Q: What does r2SCAN meta-GGA give for a Ga atom (bonded to 4 O at 1.79 to 1.90 Å) in In-Ga-Zn oxide (amorphous, 3:2:1 metal atomic ratio) (quenched, defect-free, sample ID 7) (remark: such values missed their lab check; a learned potential made the glass)?
A: The ⁷¹Ga C_Q is -25.9 MHz and the quadrupole asymmetry parameter η is 0.70.